Computed values

Compound & Space group & System & Method & Remark & Result \\
\hline
4H-silicon carbide & - & complex of vanadium at the Si position and F at the C position, 4H, charge state +1, S = 3/2, hexagonal C and quasi-cubic Si sites, approximately C1 symmetry & PBEsol on HSE06 geometries & this charge is never the stable one; a state with opposed spins is lower; the ground state is unsure & total spin population on the C atoms 0.28 electrons; total spin population on the F atoms 0.15 electrons; total spin population on the Si atoms 0.70 electrons; total spin population on the V atoms 1.87 electrons \\
cubic C (carbon) & Fd$\bar{3}$m & substitutional Mo, defect charge +1, electron spin 1/2, point symmetry close to C_2v & PBEsol on HSE06 geometries & - & total spin population on the C atoms 0.29 electrons; total spin population on the Mo atoms 0.71 electrons \\